## SrLa2PbO6 (R-3)
mBJ results
theoretical energy gap: 3.70 eV

## Ti2SnSiO8 (Imm2)
SevenNet-0+D3(BJ) (machine-learned potential) results
remark: without LO-TO splitting
highest-frequency Γ mode without LO–TO splitting: 805 cm^-1

## RhSr₂PbO₅ (Immm)
PET-MAD-S 1.6 (machine-learned potential) results
B0: 114 GPa

## MgHg2Pb2Se5 (I-4m2)
GW (G0W0@PBEsol) results
theoretical energy gap: 1.25 eV

## TlAsP₂Te₆ (P2₁)
DFT (PBEsol) results
remark: doubtful
electron effective mass: 0.43 m_0

## blue gold (In₂Au), +1.8% shear strain between [001] and [110]
r2SCAN+SOC results
strain-induced change in total energy: 0.337 meV atom⁻¹
τ: 0.427 GPa

## GaIn₃PAs₃ (Cm), -1% biaxial strain in the (001) plane
HSE06 hybrid DFT results
theoretical minimum direct band gap: 0.678 eV

## C₄H₉Cl₂F₃O₃PSeSb (P2₁/c)
optB88-vdW results
theoretical energy gap: 3.33 eV